Computed values

In$_2$GaAlS$_4$ in #82 | GGA-PBEsol (remark: without LO-TO splitting) | highest optical phonon frequency at Γ 439 cm⁻¹
scandium vanadate in #13 | r2SCAN meta-GGA | hole conductivity effective mass (directional harmonic mean) 1.439 m_0 | E − E(I41/amd) 50.49 meV per atom
CoNiAgAl in Pmm2 | MS-B86bl | calculated band gap E$_g$ 0.00 eV
Cd$_2$Hg$_2$ZnS$_5$ in #160 | PET-MAD-S 1.6 (machine-learned potential) | lowest Γ-point phonon frequency excluding acoustic modes (imaginary reported as negative) 20.60 cm⁻¹
LaLi2InO4 in P-3m1 | rev-vdW-DF2 (remark: doubtful) | hole conductivity effective mass (directional harmonic mean) 1.807 m_0
Ni$_6$Ga$_4$AlTl in #139 | MACE-MPA-0 (machine-learned potential) | formation energy from the elements -0.26 eV atom⁻¹
BaRaCaSO6 in F-43m | r2SCAN meta-GGA | volume per atom 13.3 Å³/atom
AlBN$_2$ in #160, uniaxially strained by +1.6% along [0001] | GGA-PBEsol | energy relative to the unstrained structure 4.085 meV per atom | longitudinal stress in uniaxial tension (+) or compression (−) 10.04 GPa
Pb$_2$Cd$_2$SSe$_3$ in #6 | r2SCAN meta-GGA | formation energy from the elements -0.66 eV atom⁻¹
Mg$_4$Hg$_3$O$_7$ in #139 | r2SCAN meta-GGA | volume per atom 12.0 Å³/atom
LuAP in #74 | BLYP+D3 (remark: doubtful: it includes the strain energy of another functional's geometry) | formation energy from the elements -3.58 eV atom⁻¹
W$_2$AgRh in #25, lattice fixed to that of W$_2$IrRh | r²SCAN+SOC | near-Fermi-level density of states (DOS, window half-width ≈ 0.2 eV) 0.603 states/eV per atom | average Fermi velocity 4.247 10⁵ m/s
BiInSb$_2$S$_6$ in #160 | rVV10 | CBM effective mass 0.21 m_0
MgZn4O5 in I-4m2 | r2SCAN meta-GGA | low-frequency dielectric constant 8.2
hcp Al in P63/mmc, +1.2% shear strain between [1-100] and [0001] | r²SCAN-L | near-Fermi-level density of states (DOS, window half-width ≈ 0.2 eV) 0.406 states/eV per atom | average Fermi velocity 14.44 10⁵ m/s | energy relative to the unstrained structure 0.506 meV per atom | shearing stress 0.546 GPa
YPt$_3$B$_2$ in #191 | GGA-PBEsol | formation energy from the elements -0.61 eV atom⁻¹
Mg$_2$CdS$_2$Se in #36 | r2SCAN meta-GGA (remark: without LO-TO splitting) | highest optical phonon frequency at Γ 345 cm⁻¹
chalcopyrite copper aluminum ditelluride, biaxially strained by +1.5% in the (100) plane | GGA-PBEsol | energy relative to the unstrained structure 2.644 meV per atom | direction-averaged in-plane stress σ$_{ip}$ (positive for tension) 1.040 GPa
NaSr$_2$RbCl$_6$ in #146 | GGA-PBEsol | elastic stiffness constant C$_{33}$ 26.52 GPa | elastic stiffness constant C$_{44}$ 9.69 GPa | polycrystalline Poisson's ratio ν (Hill average) 0.344 | polycrystalline longitudinal elastic wave velocity v$_l$ 3.480 km s⁻¹ | polycrystalline transverse sound velocity 1.697 km s⁻¹ | Debye temperature derived from elastic moduli 180.0 K
RbScGeBr$_3$Cl$_3$ in #1 | DFT-LDA (remark: doubtful: it relaxed to a cell whose proportions differ from the given one's by over 8%) | volume per atom 29.2 Å³/atom
Zr$_4$Rh$_4$BiSb$_3$ in #215 | vdW-DF3-opt1 | ΔH$_{mix}$ relative to ZrRhSb (F$\bar{4}$3m) and ZrRhBi (F$\bar{4}$3m) 1.676 meV per atom
monoclinic Ag2SnSTeSe in Cc | optPBE-vdW | volume per atom 29.5 Å³/atom
BSi2As in I-42d, +1% biaxial strain in the (100) plane | GGA-PBEsol (remark: without LO-TO splitting) | highest optical phonon frequency at Γ 730 cm⁻¹
SnHg$_4$Se$_5$ in #82, lattice fixed to that of SnCd$_4$Se$_5$ | B3LYP | calculated minimum vertical band gap 1.800 eV